First-principles data

MgZnSnGeO6 (R3), Cd substituting for Mg, 1 in 4 | HSE06@PBE | calculated widest gap near the Fermi level 3.804 eV | calculated gap between filled and empty levels 3.804 eV
zinc-blende SiGe(110), hydrogen-terminated film, 9.8 Å thick | PW91 (remark: doubtful: it includes the strain energy of another functional's geometry) | surface energy relative to the bulk and H2 molecules 0.206 J/m²